Simulation summary

r2SCAN ΔSCF on r2SCAN+rVV10 geometries gives an F atom (in F4W; bonded to W; one of 3 alike) of the adsorbed product of the step WF5* → WF4* + F* (earlier: WF6 dissociates at its bond to F) on clean wurtzite ZnO(10-10) (at a coverage of 0.75/nm²) (remark: not checked against measurements; the product may have lower forms) an initial-state component of the F 1s binding energy shift with respect to F bound to W in gaseous WF6 of -1.41 eV.